## KGdBeS3 (space group Cmcm, orthorhombic)
r²SCAN shifted to the HSE06 gap results
long-wavelength limit of the optical refractive index n∞: 2.13
high-frequency dielectric constant: 4.53
index of refraction n for 589 nm light: 2.22
optical birefringence (λ → ∞): 0.123
optical birefringence at 589 nm: 0.150
Vd: 18

## Ni5GaB2 (space group Immm, orthorhombic)
DFT-r2SCAN results
abs. cross section per particle volume (small sphere in water, 400–700 nm): 19 μm²/μm³
abs. cross section per particle volume (small sphere in water, 700–1350 nm): 4.6 μm²/μm³

## Y6TcO12 (space group R-3, rhombohedral)
DFT-r2SCAN results
electron eff. mass (ab plane): 6.0 m0
electron effective mass along c: 3.9 m0

## NiRh2B (space group Pnma, orthorhombic)
DFT-r2SCAN results
net magnetization: 0.5 Bohr magnetons per atom

## BiP5O14 (space group Pnma, orthorhombic)
DFT-r2SCAN results
hull distance: 0.0 meV/atom
cohesive energy (E_coh): 5.12 eV per atom
ρ_calc: 3.76 g/cm^3
formation energy with SOC: -2.134 eV per atom

## triplite-type Cd2(PO4)F
DFT-HSE06 results
computed Eg (direct): 4.50 eV
computed Eg (with SOC): 4.31 eV

## Pb3VBr8 (space group R-3m, rhombohedral)
DFT-HSE06 results
computed Eg (direct): 2.89 eV
computed Eg (with SOC): 2.45 eV

## VIrSi (space group Pnma, orthorhombic)
DFT-r2SCAN results
net magnetization: 0.0 Bohr magnetons per atom

## Rb3La2CeO6 (space group C2/m, monoclinic)
DFT-HSE06 results
computed band-gap energy: 2.4 eV

## VNiPd (space group Pmmn, orthorhombic)
DFT-r2SCAN results
principal EFG component Vzz at the V site: -1.29 ×10²¹ V/m²
ηQ(V): 0.85
V quadrupolar coupling constant CQ (absolute value): 1.62 MHz
maximum vanadium nuclear quadrupole resonance (NQR) frequency: 0.321 MHz
principal EFG component Vzz at the Ni site: -2.19 ×10²¹ V/m²
ηQ(Ni): 0.91

## Co6CuGa5 (space group Immm, orthorhombic)
DFT-r2SCAN results
E_form: -0.1 eV per atom

## Cs2RbPaSe4 (space group P2/m)
r²SCAN+rVV10 results
E_form: -1.6 eV per atom

## K3Tl3MnO8 (space group R-3m, rhombohedral)
DFT-r2SCAN results
me*: 0.44 m0

## CaIr2GaGe (space group P4/nmm, tetragonal)
DFT-r2SCAN results
C11: 209 GPa
C12: 95.5 GPa
C13: 124 GPa
C33: 212 GPa
C44: 42.7 GPa
C66: 64.1 GPa

## BaIr2Zn2 (space group I4/mmm, tetragonal)
DFT-r2SCAN results
principal EFG component Vzz at the Ba site: 3.71 ×10²¹ V/m²
ηQ(Ba): 0.00
Ba quadrupolar coupling constant CQ (absolute value): 21.2 MHz
maximum barium nuclear quadrupole resonance (NQR) frequency: 10.6 MHz
principal EFG component Vzz at the Zn site: 1.90 ×10²¹ V/m²
ηQ(Zn): 0.00

## Cs(H2SeO3)(HSeO3) (space group P1)
r²SCAN + spin-orbit coupling results
spin splitting of the valence band: 0.00 meV
magnitude of the conduction-band spin splitting: 0.00 meV

## BaAg2SiTe2S2 (space group C2)
r²SCAN+rVV10 results
Si–S nearest-neighbor distance: 2.13 Å
Si–Te nearest-neighbor distance: 2.52 Å
Ag–S nearest-neighbor distance: 2.53 Å
Ba–S nearest-neighbor distance: 3.30 Å

## LiAcTeO5 (space group C2/c, monoclinic)
DFT-r2SCAN results
VB1–VB2 splitting: 0.11 eV

## Zr3NiIr2In2Al (space group Amm2, orthorhombic)
DFT-r2SCAN results
imaginary part of the dielectric constant due to interband transitions at 3 eV: 16
imaginary part of the dielectric constant due to interband transitions at 5 eV: 11

## C10H9ClN2O4 (space group P2_1, monoclinic)
DFT-HSE06 results
computed Eg (direct): 3.25 eV
computed Eg (with SOC): 3.24 eV

## PaZrI4 (space group Cm)
r²SCAN+rVV10 results
size of the spin moment per protactinium atom with spin-orbit interaction included: 0.84 Bohr magnetons

## Sr2Au4In3Ga (space group P-4m2, tetragonal)
DFT-r2SCAN results
principal EFG component Vzz at the Sr site: 1.05 ×10²¹ V/m²
ηQ(Sr): 0.12
Sr quadrupolar coupling constant CQ (absolute value): 7.78 MHz
maximum strontium nuclear quadrupole resonance (NQR) frequency: 1.29 MHz
principal EFG component Vzz at the Ga site: -2.17 ×10²¹ V/m²
ηQ(Ga): 0.00

## La2Zn (space group I4/mmm, tetragonal)
DFT-r2SCAN results
spontaneous magnetization: 0.12 T
degree of spin polarisation at the Fermi energy: 6 %

## ZrRhZn (space group P-62m, hexagonal)
DFT-r2SCAN results
Bader partial charge averaged over Zr sites: 1.60 e
Bader partial charge averaged over Rh sites: -1.46 e
Bader partial charge averaged over Zn sites: -0.15 e

## Y4IrZn3 (space group P4/mmm, tetragonal)
DFT-r2SCAN results
E_form: -0.5 eV per atom

## Nb5GaB2 (space group I4/mcm, tetragonal)
DFT-r2SCAN results
computed band-gap energy: 0.0 eV

## Ti5Ta2Rh (space group Fmm2, orthorhombic)
DFT-r2SCAN results
ρλ figure of merit along the worst transport axis: 9.44 ×10⁻¹⁶ Ω m²

## Zr2S3 (space group R-3)
DFT-r2SCAN results
λ at the reflectance dip: 540 nm
R at the reflectance dip: 15 %

## Ti2Ta6V (space group C2/m, monoclinic)
DFT-r2SCAN results
size of the spin moment per tantalum atom with spin-orbit interaction included: 0.13 Bohr magnetons
size of the spin moment per vanadium atom with spin-orbit interaction included: 1.63 Bohr magnetons

## K3SrNi2F9 (space group P-3m1)
r²SCAN+U results
E_form: -3.0 eV per atom

## Ba2Pd4AuSb3 (space group P-4m2, tetragonal)
DFT-r2SCAN results
reflectance (λ = 450 nm): 32 %
reflectance (λ = 550 nm): 45 %
reflectance (λ = 633 nm): 49 %
reflectance (λ = 650 nm): 49 %

## La5Si2BO13 (space group Pm)
DFT-HSE06 results
computed Eg (direct): 6.13 eV
computed Eg (with SOC): 6.13 eV